DFT results

Formula	Space group	System	Method	Result
ZrMoCN	P3m1	-	DFT-LDA	electronic density of states near the Fermi level (within about 0.2 eV) 0.751 states/eV per atom; mean Fermi velocity ⟨vF⟩ 2.879 10⁵ m/s
LiCr2InF8	I422	-	GGA-PBE	average volume per atom 12.2 Å³ per atom
HfZr3Au6In6	I-42m	-2.4% biaxial strain in the (001) plane	GGA-PBE	electronic density of states near the Fermi level (within about 0.4 eV) 0.637 states/eV per atom; avg. in-plane stress (+ = tension) -3.623 GPa
Ag2CoSnO4	C2/m	(010)-layered antiferromagnetic order	DFT-LDA	maximum spin magnetic moment on a single atom 2.582 Bohr magnetons
21R-SiC	-	(0001) plane strained biaxially by +2%	EDIP (force field)	strain energy per atom 12.77 meV per atom; avg. in-plane stress (+ = tension) 9.633 GPa
RbLaHfZrO6	Cm	-	GGA-PBE	average volume per atom 14.5 Å³ per atom
SnPtS3Se	-	two-dimensional structure, uniaxial strain εxx = +3%, x ∥ shortest lattice vector	GGA-PBE	a-axis length 3.795 angstrom; length of lattice vector b 6.326 angstrom; nearest-neighbor distance averaged over all atoms 2.459 angstrom; z_max − z_min of the atomic positions 2.776 angstrom; d_min(Se–first shell) 2.528 angstrom; distance from selenium to the furthest atom in its first coordination sphere 2.705 angstrom
ordered In0.5GaAl0.5O3	R3	uniaxially strained by -4.5% along [1-100], zero transverse strain	GGA-PBE	calculated band gap 2.69 eV